{"formula": "O1-cobalt dioxide", "sg": "P-3m1", "xc": "rev-vdW-DF2", "remark": "without LO-TO splitting", "highest zone-center phonon [cm-1]": 562}
{"formula": "ordered Hf0.25Zr0.75O2", "sg": "P-4m2", "case": "(110)-plane biaxial strain: +1.6%, cell clamped out of plane", "xc": "PBEsol", "calculated band gap [eV]": 4.1}